Computed values

formula, symmetry, system, functional, "shortest Pb–O bond length, q = +1 [Å]", lead displacement from the lattice site in the +1 charge state [Å], "shortest Pb–O bond length, q = -1 [Å]", lead displacement from the lattice site in the -1 charge state [Å], "shortest Pb–O bond length, q = -2 [Å]", lead displacement from the lattice site in the -2 charge state [Å]
MgAl2O4 spinel, Fd-3m, Pb on Al's site, DFT-HSE06, 2.10, 0.01, 2.33, 0.10, 2.37, 0.00